Computed values

With LAK on r²SCAN geometries, we obtain for a Zn atom (bonded to 4 O; 3.75 Å from the defect) at an O vacancy holding one H (charge +1; as H on metal; the missing O was bonded to 1 In, 1 Ga and 2 Zn; nearest metals Zn at 1.9 Å, In at 2.0 Å, Ga at 2.9 Å, Zn at 3.5 Å and Zn at 3.6 Å) in amorphous mixed oxide of indium, gallium and zinc in the atomic proportions 5:1:6 (remark: such values missed their lab check; a learned potential made the glass; includes a lasting rearrangement of the glass) a ⁶⁷Zn quadrupolar coupling constant C_Q of 18.9 MHz.
With ωB97M-V//ωB97X-D3(BJ), we obtain for the I-loss channel forming NbI$_2$⁻ in DEA to gaseous NbI$_3$ (remark: not checked against measurements; includes a large, rough spin-orbit shift) a thermodynamic threshold energy at 0 K of 0.79 eV.
Calculations on aqueous-phase Ge–H scission of GeH$_3$-H by the HF$_2$⁻ ion (3 further explicit waters, etchant at 1 mol/L, direct path with no adduct) with ωB97M-V/SMD//B3LYP-D4 (remark: this method missed its lab check; ωB97M-V's barriers for Ge and SiGe are far above those from measured etch rates) yield a gas-phase electronic contribution to the activation free energy at 25 °C of 53.4 kJ mol⁻¹, an implicit-solvent correction to the activation free energy at 25 °C of 34.2 kJ mol⁻¹, a ZPE correction to the activation free energy at 25 °C of 1.0 kJ mol⁻¹, a thermal enthalpy term ΔH‡_therm of the Gibbs energy of activation at 25 °C of 1.4 kJ mol⁻¹ and an entropy correction (-TΔS) to the Gibbs activation energy at 25 °C of 38.3 kJ mol⁻¹.
Calculations on the point defect Hf$_{Al}$ in α-Al$_2$O$_3$ [#167] (net spin 1 μB at charge 0 and 0 μB at charge -1) with DFT (r2SCAN) (remark: one vibration describes it poorly; from an extrapolated curve; such barriers missed their lab check, and real ones can be far lower) yield a ΔE$_b$ for e⁻ capture (Marcus), initial charge state 0 of 0.32 eV.
Calculations on the gas-phase reaction Cu(acac)2 + H2 → CuH(acac) + Hacac (acac: acetylacetonato) with ωB97M-V//PBE0-D3(BJ) (remark: not checked against measurements; the saddle lies below the separated products; oxidative addition wasn't searched) yield a Δ‡H (one step, 298 K, from separated reactants) of 132.7 kJ mol⁻¹, an activation Gibbs energy ΔG‡ at 298 K and 1 bar for a single step, with separated reactants as the zero of energy of 162 kJ mol⁻¹, an activation Gibbs energy ΔG‡ at 500 K and 1 bar for a single step, with separated reactants as the zero of energy of 184 kJ mol⁻¹ and an activation Gibbs energy ΔG‡ at 700 K and 1 bar for a single step, with separated reactants as the zero of energy of 207 kJ mol⁻¹.
With harmonic transition-state theory on RPBE//rev-vdW-DF2, we obtain for the adsorbed-state conversion of Ti(NH$_2$)Cl$_4$ into Ti(HCl)(NH)Cl$_3$ on (100)-oriented TiN with nitrogen/titanium surface termination a decadic logarithm of the forward rate coefficient in s⁻¹ at 200 °C of 1.3, a decadic logarithm of the forward rate coefficient in s⁻¹ at 300 °C of 3.5, a decadic logarithm of the forward rate coefficient in s⁻¹ at 400 °C of 5.1 and a decadic logarithm of the backward rate coefficient in s⁻¹ at 300 °C of 11.6.
With rev-vdW-DF2, we obtain for the reaction Ru(tmm)(CO)* → Ru(CO)* + tmm* on Al-terminated RuAl(100) (tmm: trimethylenemethane) (remark: this method puts whole depositions too far uphill) a Δ$_r$E for separately adsorbed species of 0.08 eV.
With scalar-relativistic Hartree-Fock, we obtain for an isolated neutral Be–S atom pair (lowest electronic state found, relative to the separate atoms) (remark: not checked against measurements) an interaction energy ΔE$_{int}$ at 0.3 Å of 735.6 eV, an interaction energy ΔE$_{int}$ at 0.35 Å of 519.5 eV, an interaction energy ΔE$_{int}$ at 0.4 Å of 372.9 eV, an interaction energy ΔE$_{int}$ at 0.45 Å of 272.5 eV, an interaction energy ΔE$_{int}$ at 0.5 Å of 202.9 eV and an interaction energy ΔE$_{int}$ at 0.6 Å of 119.5 eV.
With HSE06 ΔSCF on r²SCAN+rVV10 geometries, we obtain for a C atom (in C12H15HfO; bonded to 3 C and Hf; one of 2 alike) of the adsorbed product of the step O-Hf(MeCp)2(OMe)* + H2O → O-Hf(MeCp)2(OH)* + MeOH (earlier: Hf(MeCp)2Me(OMe) binds at O-H and loses Me as CH4) on surface-hydroxylated m-HfO$_2$($\bar{1}$11) (2.3 OH_t and 2.3 OH_br per nm²) (coverage 0.76 per nm²) (remark: not checked against measurements; the product may have lower forms) a core-level C 1s binding-energy shift (relative to C bonded to 3 C and Hf in gaseous Hf(MeCp)2Me(OMe)) of -0.08 eV.
With DFT (r2SCAN), we obtain for a Zn atom (bonded to 4 O; to 5 O without the defect; 2.23 Å from the defect) at an O vacancy (charge 0; the missing O was bonded to 1 Ga and 2 Zn; nearest metals Zn at 1.4 Å, Ga at 1.5 Å, Zn at 2.2 Å, Ga at 3.2 Å and Ga at 3.5 Å) in amorphous gallium zinc oxide with an atomic Ga:Zn ratio of 1:2 (remark: not checked against measurements; a learned potential made the glass; with the core hole its sign may differ) a ΔE$_B$(Zn 1s, initial state) with respect to the pristine-film Zn average of 0.61 eV and an initial-state ΔBE(Zn 1s) vs. the same atom without the defect of 0.82 eV.
Calculations on a rutile TiO$_2$ supercell (16 formula units) containing 2 interstitial H plus 1 Be substituting for Ti (lowest arrangement found, stress-free, space group P1, the ideal rutile cell's axes a ≤ b, single domain at 0 K and fixed strain) with DFT (PBEsol) (remark: the same calculation in r2SCAN+rVV10 missed its lab check; the rutile cell is partly reconstructed; the rutile cell can't hold a distortion that may lower it; the cell is polar, so this may be a frozen ferroelectric's response; undoped rutile TiO2 comes out much too soft) yield an average static dielectric constant of 174, a static ε$_r$ (E ∥ a) of 104, a static permittivity in the b direction of 114 and a total (ionic + electronic) dielectric constant in the c direction of 303.
With a collision-limit estimate on ωB97M-V//PBE0-D3(BJ), we obtain for the gas-phase reaction GeH3(SMe) → GeH3 + SMe (remark: not checked against measurements) a log10 of an upper bound on the high-pressure rate constant in s⁻¹ at 200 °C of -15.7, a log10 of an upper bound on the high-pressure rate constant in s⁻¹ at 300 °C of -9.9 and a log10 of an upper bound on the high-pressure rate constant in s⁻¹ at 400 °C of -5.8.